Computed values

[r²SCAN+SOC] Hf3VN4 (P-6m2): ΔH_f = -1.58 eV atom⁻¹
[r²SCAN+SOC] Zn₂ZrY (P4/mmm, tetragonal): ΔH_f = -0.33 eV atom⁻¹
[RPA@r²SCAN] GaAg₂BO₄ (I4̄, tetragonal): ΔH_f = -1.50 eV atom⁻¹
[MACE-MPA-0 (machine-learned potential)] AlAgSe₂ (R3̄m, rhombohedral): ΔH_f = -0.51 eV atom⁻¹
[r2SCAN meta-GGA] PbCo₂Sc (Fm3̄m, cubic): ΔH_f = -0.09 eV atom⁻¹
[MACE-MPA-0 (machine-learned potential)] Ga₃BN₃As (P3m1, trigonal): ΔH_f = -0.13 eV atom⁻¹
[rVV10] SbAsSSe₂ (C2/m, monoclinic): ΔH_f = -0.22 eV atom⁻¹
[DFT-LDA] SnHfCd₂O₆ (R3, rhombohedral): ΔH_f = -2.41 eV atom⁻¹
[r2SCAN meta-GGA] KAgHfF6 (P312): ΔH_f = -3.21 eV atom⁻¹
[r²SCAN+rVV10] Mo5Ge2Si3 (P4/mmm): ΔH_f = 0.03 eV atom⁻¹
[DFT-LDA] VWNbC₃ (Amm2, orthorhombic) (remark: doubtful: it includes the strain energy of another functional's geometry): ΔH_f = -0.14 eV atom⁻¹
[r2SCAN meta-GGA] NaCdP (P-6m2): ΔH_f = -0.33 eV atom⁻¹